DFT results

the reaction Mo((CH3)3CN)2(N(CH3)2)2* → Mo((CH3)3CN)2(N(CH3)2)* + N(CH3)2* on Mo(321) precovered with 5.4 Si per nm², 1.67 nm² cell by rev-vdW-DF2 -> Mo-N distance in the transition state (breaking bond) 2.96 Å, magnitude of the transition state's imaginary frequency (rigid slab) 63 cm-1, net Bader charge on the adsorbate in the transition state -1.93 e, zero-point correction to the forward barrier -0.04 eV